Calculated properties

At the r2SCAN level, a (110) slab of Heusler ZrNi2In [Fm-3m, cubic] (8.8-Å-thick slab) shows an avg. NN distance rNN of 2.595 Å, a geometric slab thickness excluding atomic radii of 6.866 Å and a shortest nearest-neighbor distance of 2.548 Å.
According to HISS+SOC, a sheet of Sn4GeS5Se5 [Cm] (1 layer) has a theoretical direct band gap of 1.607 eV.
According to r2SCAN+D3(BJ), a neutral V_Hf center (site 2 of 2) in ordered Hf0.8Zr0.2Se2 [C2/m, monoclinic] (45-atom supercell, elemental reference states) (remark: doubtful: the cell, or its vacuum, may be too small for this result) has a defect formation enthalpy ΔHf of 7.55 eV.
At the r2SCAN level, a Pb_Al center in Mn-Co-Al compound Mn2CoAl [F-43m, cubic] (1/8 substitution) (remark: doubtful: the run may have ended in a false, metastable or unconverged electronic or spin state) shows a ΔE_sub of 1.99 eV.
At the HSE06 level, N substituting for O (site 2 of 3) in Ti8CO4 [P-4m2] (1 in 8) shows an average DOS within approximately ±0.4 eV of the Fermi level of 0.462 states/eV per atom.
At the r2SCAN+rVV10 level, the copper indium oxide Cu2InO4 [I4_1/a, tetragonal] shows an average DOS within approximately ±0.4 eV of the Fermi level of 0.267 states/eV per atom, a spin polarisation in the vicinity of the Fermi level of 84.67 % and a largest on-site spin moment of 0.332 μB.
At the MACE-MPA-0+D3(BJ) (machine-learned potential) level, a neutral V_Sn center (site 2 of 2) in zirconium tin selenide Zr2Sn3Se10 [C2/m, monoclinic] (30-atom supercell, elemental reference states) (remark: doubtful: the cell, or its vacuum, may be too small for this result) shows a defect formation enthalpy ΔHf of 2.73 eV.
According to HISS, a (110) slab of lithium gallium silicide LiGaSi [F-43m, cubic] (16.4-Å-thick slab) (remark: doubtful: the gap is so narrow that the bands may be crossed or inverted) has a theoretical energy gap of 0.12 eV.
According to MACE-MPA-0+D3(BJ) (machine-learned potential), AlGa3Te2Se2 [P1, triclinic] has an atomic volume of 27.3 Å³/atom.
At the HSE06 level, a (110) slab of Ti8C2N3 [C2/m, monoclinic] (15.3-Å-thick slab) shows a theoretical energy gap of 0.00 eV.
According to PBEsol, the barium chromium oxide Ba3CrO5 [I4/mcm, tetragonal] has a largest on-site spin moment of 1.475 μB.
At the r2SCAN level, VIr3In2 [P4/mmm] shows a ΔHf of -0.30 eV/atom.